Simulation summary

compound & symmetry & method & result \\
\hline
HfMgBi$_2$O$_6$ & P2$_1$/c & r2SCAN & 1D u$_{rms}$(Bi) at 0 K 0.033 Å; 1D u$_{rms}$(Mg) at 0 K 0.051 Å; 1D u$_{rms}$(Hf) at 0 K 0.029 Å; 1D u$_{rms}$(O) at 0 K 0.060 Å \\
V$_2$CuBaNa$_2$O$_8$ & C2/c & r2SCAN & 1D u$_{rms}$(Na) at 0 K 0.068 Å; 1D u$_{rms}$(Ba) at 0 K 0.039 Å; 1D u$_{rms}$(Cu) at 0 K 0.043 Å; 1D u$_{rms}$(V) at 0 K 0.039 Å; 1D u$_{rms}$(O) at 0 K 0.063 Å \\
GaAgSeS & I2$_1$2$_1$2$_1$ & r2SCAN & 1D u$_{rms}$(Ag) at 0 K 0.056 Å; 1D u$_{rms}$(Ga) at 0 K 0.045 Å; 1D u$_{rms}$(Se) at 0 K 0.045 Å; 1D u$_{rms}$(S) at 0 K 0.053 Å \\
Sr$_3$Ga$_3$Ge$_2$TaO$_{14}$ & P321 & r2SCAN & 1D u$_{rms}$(Sr) at 0 K 0.041 Å; 1D u$_{rms}$(Ga) at 0 K 0.038 Å; 1D u$_{rms}$(Ge) at 0 K 0.036 Å; 1D u$_{rms}$(Ta) at 0 K 0.029 Å; 1D u$_{rms}$(O) at 0 K 0.059 Å \\
Co$_{16}$Sc$_6$Si$_7$ & Fm$\bar{3}$m & r2SCAN & 1D u$_{rms}$(Sc) at 0 K 0.044 Å; 1D u$_{rms}$(Co) at 0 K 0.038 Å; 1D u$_{rms}$(Si) at 0 K 0.046 Å \\
Sr2InWO6 & P21/c & r2SCAN+U & 1D u$_{rms}$(Sr) at 0 K 0.041 Å; 1D u$_{rms}$(In) at 0 K 0.031 Å; 1D u$_{rms}$(W) at 0 K 0.026 Å; 1D u$_{rms}$(O) at 0 K 0.059 Å \\
HfRhCa$_2$O$_6$ & P2$_1$/c & r2SCAN & 1D u$_{rms}$(Ca) at 0 K 0.049 Å; 1D u$_{rms}$(Rh) at 0 K 0.028 Å; 1D u$_{rms}$(Hf) at 0 K 0.027 Å; 1D u$_{rms}$(O) at 0 K 0.057 Å \\
V$_3$ZnO$_8$ & Iba2 & r2SCAN+U & 1D u$_{rms}$(Zn) at 0 K 0.043 Å; 1D u$_{rms}$(V) at 0 K 0.038 Å; 1D u$_{rms}$(O) at 0 K 0.060 Å \\
Y$_4$GeO$_8$ & Pnma & r2SCAN & 1D u$_{rms}$(Y) at 0 K 0.035 Å; 1D u$_{rms}$(Ge) at 0 K 0.035 Å; 1D u$_{rms}$(O) at 0 K 0.056 Å \\
B$_2$CS & I$\bar{4}$2d & r2SCAN & 1D u$_{rms}$(B) at 0 K 0.051 Å; 1D u$_{rms}$(C) at 0 K 0.046 Å; 1D u$_{rms}$(S) at 0 K 0.038 Å \\
CsCl-type ZnRh & - & r2SCAN & 1D u$_{rms}$(Rh) at 0 K 0.036 Å; 1D u$_{rms}$(Zn) at 0 K 0.040 Å \\
skutterudite cobalt triarsenide & - & r2SCAN & 1D u$_{rms}$(Co) at 0 K 0.035 Å; 1D u$_{rms}$(As) at 0 K 0.036 Å \\
RhBr$_3$ (rhodium(III) bromide) & C2/m & r2SCAN+rVV10 & 1D u$_{rms}$(Rh) at 0 K 0.036 Å; 1D u$_{rms}$(Br) at 0 K 0.046 Å \\
rock salt holmium nitride & - & r2SCAN & 1D u$_{rms}$(Ho) at 0 K 0.029 Å; 1D u$_{rms}$(N) at 0 K 0.055 Å \\
Ta$_2$C (tantalum hemicarbide) & Pbcn & r2SCAN & 1D u$_{rms}$(Ta) at 0 K 0.026 Å; 1D u$_{rms}$(C) at 0 K 0.048 Å \\
Sr2GdSbO6 & P21/c & r2SCAN & 1D u$_{rms}$(Sr) at 0 K 0.041 Å; 1D u$_{rms}$(Gd) at 0 K 0.030 Å; 1D u$_{rms}$(Sb) at 0 K 0.028 Å; 1D u$_{rms}$(O) at 0 K 0.060 Å \\
MgGe$_2$O$_5$ & P$\bar{1}$ & r2SCAN & 1D u$_{rms}$(Mg) at 0 K 0.053 Å; 1D u$_{rms}$(Ge) at 0 K 0.033 Å; 1D u$_{rms}$(O) at 0 K 0.052 Å \\
orthorhombic CoMnSi & - & r2SCAN & 1D u$_{rms}$(Mn) at 0 K 0.042 Å; 1D u$_{rms}$(Co) at 0 K 0.037 Å; 1D u$_{rms}$(Si) at 0 K 0.045 Å \\
CaIn$_2$O$_4$ (calcium indate) & Pnma & r2SCAN & 1D u$_{rms}$(Ca) at 0 K 0.048 Å; 1D u$_{rms}$(In) at 0 K 0.032 Å; 1D u$_{rms}$(O) at 0 K 0.056 Å \\
FeTlCs$_2$F$_6$ & Fm$\bar{3}$m & r2SCAN+U & 1D u$_{rms}$(Cs) at 0 K 0.050 Å; 1D u$_{rms}$(Tl) at 0 K 0.040 Å; 1D u$_{rms}$(Fe) at 0 K 0.043 Å; 1D u$_{rms}$(F) at 0 K 0.088 Å \\
La2ScAlO6 & P21/c & r2SCAN & 1D u$_{rms}$(La) at 0 K 0.033 Å; 1D u$_{rms}$(Sc) at 0 K 0.037 Å; 1D u$_{rms}$(Al) at 0 K 0.042 Å; 1D u$_{rms}$(O) at 0 K 0.057 Å \\
Hf$_3$Te$_2$ & I4/mmm & r2SCAN+rVV10 & 1D u$_{rms}$(Hf) at 0 K 0.031 Å; 1D u$_{rms}$(Te) at 0 K 0.035 Å \\
BiLaCaSrO$_6$ & Pc & r2SCAN & 1D u$_{rms}$(Sr) at 0 K 0.042 Å; 1D u$_{rms}$(Ca) at 0 K 0.044 Å; 1D u$_{rms}$(La) at 0 K 0.035 Å; 1D u$_{rms}$(Bi) at 0 K 0.027 Å; 1D u$_{rms}$(O) at 0 K 0.061 Å \\
Pt$_2$BaS$_3$ & P4$_1$2$_1$2 & r2SCAN & 1D u$_{rms}$(Ba) at 0 K 0.047 Å; 1D u$_{rms}$(Pt) at 0 K 0.031 Å; 1D u$_{rms}$(S) at 0 K 0.051 Å \\
AlPtTa & F$\bar{4}$3m & r2SCAN & 1D u$_{rms}$(Ta) at 0 K 0.027 Å; 1D u$_{rms}$(Pt) at 0 K 0.027 Å; 1D u$_{rms}$(Al) at 0 K 0.047 Å \\
BaCr2S4 & Pmmn & r2SCAN & 1D u$_{rms}$(Ba) at 0 K 0.040 Å; 1D u$_{rms}$(Cr) at 0 K 0.042 Å; 1D u$_{rms}$(S) at 0 K 0.049 Å \\
MoWSe$_3$S & P$\bar{6}$m2 & r2SCAN+rVV10 & 1D u$_{rms}$(W) at 0 K 0.027 Å; 1D u$_{rms}$(Mo) at 0 K 0.032 Å; 1D u$_{rms}$(Se) at 0 K 0.036 Å; 1D u$_{rms}$(S) at 0 K 0.044 Å \\
W$_5$N$_6$ & P6$_3$/mcm & r2SCAN & 1D u$_{rms}$(W) at 0 K 0.023 Å; 1D u$_{rms}$(N) at 0 K 0.047 Å \\
elpasolite InNaCs$_2$F$_6$ & - & r2SCAN & 1D u$_{rms}$(Cs) at 0 K 0.044 Å; 1D u$_{rms}$(Na) at 0 K 0.066 Å; 1D u$_{rms}$(In) at 0 K 0.037 Å; 1D u$_{rms}$(F) at 0 K 0.070 Å \\
AuScSi & P$\bar{6}$m2 & r2SCAN & 1D u$_{rms}$(Sc) at 0 K 0.046 Å; 1D u$_{rms}$(Au) at 0 K 0.031 Å; 1D u$_{rms}$(Si) at 0 K 0.050 Å \\
MnGaIrO6 & C2/c & r2SCAN+U & 1D u$_{rms}$(Mn) at 0 K 0.039 Å; 1D u$_{rms}$(Ga) at 0 K 0.037 Å; 1D u$_{rms}$(Ir) at 0 K 0.025 Å; 1D u$_{rms}$(O) at 0 K 0.052 Å \\
Mn$_2$SrSb$_2$ & P$\bar{3}$m1 & r2SCAN+rVV10 & 1D u$_{rms}$(Sr) at 0 K 0.045 Å; 1D u$_{rms}$(Mn) at 0 K 0.050 Å; 1D u$_{rms}$(Sb) at 0 K 0.039 Å \\